DFT (r2SCAN) gives a Ge–vacancy defect pair (Ge_Al–V_O) in corundum (Al2O3) (charge -1, atom: Al with 5 O at 1.86 to 2.01 Å, 1.8 Å from the defect) (remark: the vacancy's electrons may be shared out unevenly) a net Bader charge on Al in the ground state of 1.76 e and a Bader charge difference Δq of Al (defective minus pristine crystal) of -0.76 e.